Computed values

SbCl5·H2O [P1] by r2SCAN+D4 => net magnetization 0.00 μB per atom